First-principles data

- tetragonal ZrSiO4 [I41/amd], Ga_Si: DD-RSH-CAM nearest-neighbor Ga-O distance (charge state +1) 1.73 Å, Ga off-site displacement, q = +1 0.33 Å, nearest-neighbor Ga-O distance (charge state 0) 1.76 Å, Ga off-site displacement, q = 0 0.22 Å, nearest-neighbor Ga-O distance (charge state -1) 1.80 Å, Ga off-site displacement, q = -1 0.00 Å